| formula | method | BDE_298 [kJ mol⁻¹] |
|---|---|---|
| gas-phase reaction SnH2Et2 → SnHEt2 + H | ωB97M(2)//PBE0-D3(BJ) | 319.6 |